W (Im$\bar{3}$m, No. 229), ordered substitutional alloy with P occupying 1/16 of the W sites, W$_{15}$P (Pm-3m), neutral cell, [100] uniaxial tension with lateral and shear stresses relaxed by PBEsol → true tensile stress (at 1% tensile strain) 3.34 GPa, true tensile stress (at 2.5% tensile strain) 7.94 GPa, true tensile stress (at 5% tensile strain) 14.3 GPa, true tensile stress (at 7.5% tensile strain) 19.3 GPa, true tensile stress (at 10% tensile strain) 22.6 GPa, true tensile stress (at 12.5% tensile strain) 24.0 GPa